{"formula": "Ca2SnS", "sg": "R-3m, No. 166", "xc": "r2SCAN+rVV10", "real relative permittivity (n² − k²) at 633 nm": -0.29, "imaginary part of the dielectric function at 633 nm": 5.7}
{"formula": "Cs2LaYSe4", "sg": "P2/m, No. 10", "xc": "HSE06", "theoretical smallest direct band-gap energy Eg,dir [eV]": 2.73, "theoretical band gap with SOC [eV]": 2.59, "theoretical minimum direct band gap with spin-orbit coupling [eV]": 2.59}
{"formula": "Rb3K3CoF8", "sg": "R-3m", "xc": "r2SCAN+U", "in-plane (ab) electron effective mass [m_e]": 0.61, "electron m* (∥ c) [m_e]": 0.68}
{"formula": "DyPtGa", "sg": "Pnma, No. 62", "xc": "r2SCAN", "remark": "metallic, and in good metals electrons carry most of the heat", "electronic part of the thermal conductivity at 300 K derived from the electrical resistivity via the W–F law [W/(m·K)]": 21, "K/G": 3.66, "longitudinal wave speed cL [km/s]": 3.73, "transverse sound velocity [km/s]": 1.67, "Debye velocity [km/s]": 1.88, "TD [K]": 209, "κ_min [W/(m·K)]": 0.55}
{"formula": "RbPuTeBr2", "sg": "Cmcm", "xc": "r2SCAN+rVV10", "formation energy from the elements [eV/atom]": -1.75}
{"formula": "CaPd4As2", "sg": "Cmmm, No. 65", "xc": "r2SCAN", "hyperbolic window width [eV]": 0.00, "mean ε2 over 800–2500 nm (interband only, no Drude term)": 35}
{"formula": "PtS6Cl2", "sg": "P-1, No. 2", "xc": "r2SCAN + SOC", "valence-band spin splitting [meV]": 0.00, "linear-in-k valence-band spin-splitting parameter [eV Å]": 0.00, "spin-orbit-induced spin splitting in the conduction band [meV]": 0.00, "conduction-band spin-splitting coefficient α [eV Å]": 0.00}
{"formula": "CsRbCuBr4", "sg": "P21, No. 4", "xc": "r2SCAN+U+rVV10", "average spin moment ms per Cu site including the moments it induces [Bohr magnetons]": 1}
{"formula": "CuGa2Se4", "sg": "I-42m, No. 121", "xc": "r2SCAN", "real relative permittivity (n² − k²) at 633 nm": 4.4, "imaginary part of the dielectric function at 633 nm": 1.4}
{"formula": "Sr2P6O17", "sg": "P21", "xc": "r2SCAN", "C11 [GPa]": 87.0, "C12 [GPa]": 8.9, "C13 [GPa]": 17.1, "C22 [GPa]": 66.1, "C23 [GPa]": 6.2, "C33 [GPa]": 65.2}
{"formula": "HfZrN", "sg": "P3m1, No. 156", "xc": "r2SCAN", "Hf 5d electron count per atom (filled states)": 2.7, "barycentre of the filled part of the Hf 5d band referenced to the Fermi energy [eV]": -2.21, "Zr 4d electron count per atom (filled states)": 2.8, "barycentre of the filled part of the Zr 4d band referenced to the Fermi energy [eV]": -2.00, "N 2p electron count per atom (filled states)": 4.1, "barycentre of the filled part of the N 2p band referenced to the Fermi energy [eV]": -5.08}
{"formula": "ScHf2Pd4Ge4", "sg": "Immm", "xc": "r2SCAN", "interband ε2 at 0.5 eV": 37, "interband ε2 at 0.75 eV": 22, "interband ε2 at 1 eV": 19, "interband ε2 at 1.25 eV": 21, "interband ε2 at 1.5 eV": 22, "interband ε2 at 2 eV": 20}